Compound, Symmetry, Method, Result
Mg₃MnO₂(BO₃)₂, "C2/m, No. 12", r2SCAN+U, me* along b 4.0 m₀; me* at 5° from c 21 m₀
Ba₉Sn₃N₂, "P3̄m1, No. 164", DFT (r2SCAN), N-site Vzz 0.06 ×10²¹ V/m²; quadrupole asymmetry parameter for nitrogen 0.00; N NQCC (absolute value) 0.032 MHz; position of the highest-frequency peak in the nitrogen NQR spectrum 0.024 MHz
C₁₈H₁₈N₈Pd, "P1̄, No. 2", r2SCAN+rVV10, conduction-band effective mass 5.40 m₀
VNi₃Al₂, "P4/mmm, No. 123", DFT (r2SCAN), CIELAB lightness L* 74; CIE 1976 a* coordinate 0.00; yellowness (b*) -3; CIELAB chroma 3